At the DFT-HSE06 level, SrAl4O7 (space group Pmn21) shows a calculated least direct gap of 5.92 eV and a calculated band gap with spin-orbit coupling of 5.76 eV. In the lab, SrAl4O7 (C2/c) shows an optical gap of 5.11 eV (powder, doped with 15% Dy3+, combustion synthesis, UV absorption).
According to DFT-r2SCAN, cubic perovskite RbYbF₃ has an interband ε2 (3 eV) of 1.4 and an interband ε2 (5 eV) of 0.06.